| Compound | Theory | Specific interfacial energy [J m-2] |
|---|---|---|
| nickel germanide/InGaAs2(110) interface | r2SCAN meta-GGA | 0.994 |
| vanadium disilicide/SiGe(110) interface | r2SCAN meta-GGA | 1.75 |
| scandium monosilicide/zinc sulfide (110) interface | r2SCAN meta-GGA | -1.14 |
| trichromium silicide/silicon(111) interface | r2SCAN meta-GGA | 1.51 |
| ruthenium/gallium arsenide (110) interface | r2SCAN meta-GGA | 1.38 |
| osmium/zinc sulfide (110) interface | r2SCAN meta-GGA | 2.34 |
| Er3Si5/indium arsenide (100) interface | r2SCAN meta-GGA | 0.160 |
| rhodium silicide/indium arsenide (100) interface | r2SCAN meta-GGA | 1.37 |